DFT results

crystal & space group & theory & result \\
\hline
C7H6N2O8 & C2 & r²SCAN+rVV10 & C44 8.7 GPa; C55 12.3 GPa; C66 14.3 GPa; C15 -10.4 GPa; C25 0.9 GPa; C35 -2.1 GPa \\
C18H18Bi2Br6S4 & P-1 & r²SCAN+SOC & spin-splitting energy ΔE (VB) 0.00 meV; coefficient α of the SOC-induced valence-band spin splitting 0.00 eV Å; conduction-electron spin splitting 0.00 meV; linear spin-splitting coefficient of the conduction band 0.00 eV Å \\
BaAgCrTe3 & P21/m & r²SCAN+rVV10 & C44 25.8 GPa; C55 16.0 GPa; C66 36.3 GPa; C15 -4.5 GPa; C25 -4.5 GPa; C35 7.9 GPa \\
CuRh4Zn3 & I4/mmm & r2SCAN & volume-specific absorption cross-section σ_abs/V of a small sphere in H₂O (400–700 nm) 20 μm²/μm³; volume-specific absorption cross-section σ_abs/V of a small sphere in H₂O (700–1350 nm) 5.5 μm²/μm³ \\
AgNiF3 & R-3 & r²SCAN+U shifted to the HSE06 gap & refractive index n (λ → ∞) 1.63; ion-clamped dielectric constant 2.65; RI at 589 nm 1.65; long-wavelength birefringence 0.005; 589 nm birefringence 0.004; ν_d 43 \\
BaCaS3Zn & Cmcm & r2SCAN & formation energy -1.94 eV per atom \\
Sn3Te3Y10 & P-62m & r2SCAN & Fermi-level DOS projected onto Y 4d orbitals (per eV per Y atom) 0.74; Fermi-level DOS projected onto Sn 5s orbitals (per eV per Sn atom) 0.005; Fermi-level DOS projected onto Sn 5p orbitals (per eV per Sn atom) 0.093; Fermi-level DOS projected onto Te 5s orbitals (per eV per Te atom) 0.010; Fermi-level DOS projected onto Te 5p orbitals (per eV per Te atom) 0.057 \\
NaTl-type InLi & - & r2SCAN & ε_2^inter(0.5 eV) 4.6; ε_2^inter(0.75 eV) 18; ε_2^inter(1 eV) 38; ε_2^inter(1.25 eV) 36; ε_2^inter(1.5 eV) 30; ε_2^inter(2 eV) 33 \\